At the r2SCAN+SOC level, MoRuCu (space group I4mm) shows an atomic volume of 14 Å^3/atom. At the DFT-PBEsol level, PbMg4S3Se2 (space group C2/m) shows a lattice parameter a of 12.81 angstrom, a lattice constant b of 3.819 angstrom, a lattice constant c of 9.514 angstrom, a ρ_calc of 4.570 g cm⁻³, a mean nearest-neighbour (NN) spacing of 2.641 angstrom and a β (conventional cell) of 119.3 degrees. At the DFT-r2SCAN level, BeZn3Te2S2 (space group C2) shows a ΔH_f of -0.7 eV atom⁻¹. At the HISS level, ZrTi2TaGe2 (space group P4mm) shows a calculated band-gap energy of 0.0 eV. According to r2SCAN+rVV10, Na2SrSnCl6 (space group R3) has an electron effective mass m* of 1.27 m_0. At the TPSS level, ZrAuSn2 (space group P4/mmm) shows a ΔH_f of -0.4 eV atom⁻¹. According to MACE-MPA-0 (machine-learned potential), In2Ga2SSe3 (space group R3m) (remark: doubtful: it includes the strain energy of another functional's geometry) has a ΔH_f of -0.5 eV atom⁻¹. At the DFT-r2SCAN level, Pb2SnSTe2 (space group Imm2) shows a lattice parameter a of 4.433 angstrom, a lattice constant b of 6.316 angstrom, a lattice constant c of 13.52 angstrom, a ρ_calc of 7.198 g cm⁻³, a mean nearest-neighbour (NN) spacing of 3.030 angstrom and an average distance from Te to its 6 nearest neighbors of 3.229 angstrom. According to DFT-PBEsol, Mn2CoGa (space group F-43m) (+2.4% biaxial strain in the (001) plane) (remark: doubtful; without LO-TO splitting) has an ω_max(Γ) of 281 cm-1. According to DFT-HSE06, KMgCuS2 (space group P2/c) (+1.5% shear deformation between [001] and [010]) has a calculated direct gap E_g,dir of 3.704 eV. According to PET-OMat-S (machine-learned potential), Zr2Co2Ag (space group Immm) ((001) biaxial strain, ε = -0.75%) has an atomic volume of 16 Å^3/atom. According to DFT-PBEsol, BaMgAg2Si (space group I-4m2) (lattice parameters set to BaMgAg2Al values) has a density of states within about 0.2 eV of the Fermi energy of 0.464 states/eV per atom, a ħω_p (directional average) of 3.709 eV, a basal-plane Drude plasma energy ħω_p of 3.927 eV, a free-carrier plasma energy in the c direction of 3.230 eV, a ⟨ρλ⟩ (orientational average) of 21.13 10⁻¹⁶ Ω m² and a basal-plane ρλ of 18.41 10⁻¹⁶ Ω m².